Computed values

monoclinic TiPtS₃Se (space group Pm) was studied in r²SCAN+rVV10, where its mean Ti-site bond distance (CN = 8) equals 2.617 Å.